First-principles data

- Mg$_{2}$CdZnSeS$_{3}$ (space group Cm, No. 8): PBEsol+U (remark: doubtful: it includes the strain energy of another functional's geometry) ΔE$_{mix}$ vs. I$\bar{4}$2m Mg$_{2}$CdZnSe$_{4}$ and I$\bar{4}$2m Mg$_{2}$CdZnS$_{4}$ 3.829 meV/atom
- Mg$_{2}$CdZnSe$_{3}$S (space group Cm, No. 8): PBEsol+D3 (remark: doubtful: it includes the strain energy of another functional's geometry) ΔE$_{mix}$ vs. I$\bar{4}$2m Mg$_{2}$CdZnSe$_{4}$ and I$\bar{4}$2m Mg$_{2}$CdZnS$_{4}$ 3.132 meV/atom